Calculated properties

We ran self-consistent phonons (a learned potential corrected by r²SCAN, on DFT's structure as the potential relaxed it when warm) on Cr3Si-type triniobium aluminide (temperature: 77) and found that its lowest static phonon frequency in the supercell at 77 K (SCPH, r2SCAN-corrected potential) is -7 cm^-1, its static frequency of the softest cell-doubling mode at 77 K (SCPH, r2SCAN-corrected potential) is 62 cm^-1, its static frequency of the lowest Γ-point optical phonon at 77 K from SCPH with an r2SCAN-corrected potential is -7 cm^-1, its anharmonicity measure σ including zero-point motion at 77 K from SCPH with an r2SCAN-corrected potential is 0.30, its SCPH atomic volume at 77 K using an r2SCAN-corrected potential is 17.50 Å^3/atom and its vibrational free energy F_vib at T = 77 K (SCPH, r²SCAN-corrected ML potential) is 27.5 meV/atom.